Computed values

compound & space group & system & theory & bulk modulus [GPa] \\
\hline
CuKO$_2$ & Cmcm, No. 63 & nonmagnetic calculation & r²SCAN & 41 \\
Fe$_2$AcKO$_6$ & Fm$\bar{3}$m, No. 225 & - & r2SCAN+U & 165 \\
Ir$_2$KGe$_2$ & I4/mmm, No. 139 & - & r²SCAN & 56 \\
MgB$_2$O$_4$ & I$\bar{4}$, No. 82 & - & r²SCAN & 179 \\
delafossite CuEuO$_2$ & - & - & r²SCAN & 107 \\
MgMnP2S6 & C2 & - & r2SCAN+rVV10 & 32 \\
kyawthuite (BiSbO$_4$) & - & - & r²SCAN & 99 \\
Ga$_2$PtY & Cmcm, No. 63 & - & r²SCAN & 117 \\
TlPO4 & Cmcm & - & PBE & 64 \\
GaPd$_2$ & Pnma, No. 62 & - & r²SCAN & 165 \\
KBS2 & C2/c & - & r²SCAN & 24 \\
BaNd₂NiO₅ & Immm, no. 71 & - & PBE & 120 \\